DFT results

r2SCAN+U, quasi-harmonic to first order predicts that Mg2Pd3Ti2O12 (P-1) has an axial thermal expansivity d(ln c)/dT at 300 K from r2SCAN+U of 10.5 ppm/°C.